Formula; Symmetry; Case; Theory; Remark; Result
tantalum nitride; P6̄2m; carbon diffusing interstitially, at the energy minimum C displaces one N atom and sits on its lattice site; RPBE on rescaled r2SCAN geometries; "not checked against measurements; the lowest interstitial has a host atom off its site, which may take a high barrier to reach; in the undisturbed crystal it would dissolve less, bind to vacancies much more strongly and perhaps move faster; a lower path may have been missed; reaching this path from the most stable site may cost more"; "E_m along [001] (no ZPE) 4.38 eV; diffusion barrier along [001] with r2SCAN zero-point correction 4.38 eV"
polar orthorhombic ZrO₂ (space group 29) with cation-site Sr at 6.25% and compensating O vacancies on 3.12% of the O sublattice; -; epitaxial constraint: polar phase (111), biaxial strain -2%, orientation of lowest energy for this phase, 1 SQS, Zr₃₀Sr₂O₆₂; PBEsol; not checked against measurements; total energy difference with respect to the Pca2_1 ferroelectric film 0.0 meV per formula unit
reaction Si2H6* → SiH3SiH2* + H* on Si-terminated PtSi(011) (axes b < a < c) precovered with 3.8 CH3 per nm²; -; simulation cell of 1.58 nm² in the surface plane; rev-vdW-DF2; this method missed its lab check on clean surfaces' barriers; "activation energy from the adsorbed reactant 0.29 eV; reverse barrier height, E_b,rev, from products at infinite separation on the surface 1.58 eV; ΔE_TS relative to the clean surface (gas-phase reference for both) -0.04 eV"
amorphous In-Zn oxide (In:Zn = 1:2); -; O atom (neighbours Zn at 1.91 Å (which has 4 O), Zn at 1.94 Å (4 O), Zn at 1.97 Å (4 O), Zn at 2.01 Å (4 O)), defect-free, quenched sample 2, 1 eV broadening, energy scale calibrated to ZnO's measured peak; LAK with a full core hole on r2SCAN geometries; "such values missed their lab check; a learned potential made the glass"; "onset energy of the oxygen K-edge NEXAFS spectrum at the 0.25 Mb level 532.45 eV; O K-edge absorption centroid position in the 528–548 eV window 538.81 eV; O K-edge XAS peak position (1st of 2 peaks) 535.2 eV; O K-edge absorption peak energy (2nd of 2 peaks) 544.8 eV"
Al transport along the coincidence interface of Mo(110) with TaN(0001) of WC type, Ta-terminated; -; commensurate 15:14 interface supercell, rotated 0.4°, TaN strained 1.4%/-0.7%; PBEsol; "the same calculation in r2SCAN missed its lab check; an idealized interface"; solute segregation energy from the preferred site in bulk molybdenum (negative for binding) -0.14 eV
monoclinic hafnium oxide; P2₁/c; aluminum–copper complex (Al_Hf–Cuᵢ), charge -1, spin 1/2, about C1 symmetry, nucleus: Cu with 2 O at 1.92 to 1.95 Å, 1 Al at 2.53 Å and 3 Hf at 2.60 to 2.84 Å, part of the defect and with the most spin; HSE06; this charge is never the stable one; "Voronoi atomic spin population ρ 0.255 electrons; integrated s spin density inside the atomic PAW sphere 0.067 electrons; p-projected spin magnetization within the atom's PAW sphere 0.035 electrons; d contribution to the site's PAW-sphere spin magnetisation -0.006 electrons"
gaseous IrHCpI; -; -; ωB97X-D3(BJ); -; dipole moment μ 5.60 D
W substituting for Ti at the head-to-tail 90° (101) domain wall in tetragonal PbTiO₃; -; +2 charge state, defect on the (0.5, 0.5, 0.5) site of the nonpolar parent phase's unit cell, one defect for every 89 Å² of wall; PBEsol on r2SCAN+rVV10 geometries; "not checked against measurements; the periodic cell distorts the wall's potential step; uncorrected for its images' field, which can attract the wall; a lower bound"; "overall energy barrier for the domain wall to pass the defect, easier direction 0.152 eV; E_a for domain-wall motion past the defect (overall, hard direction) 0.238 eV"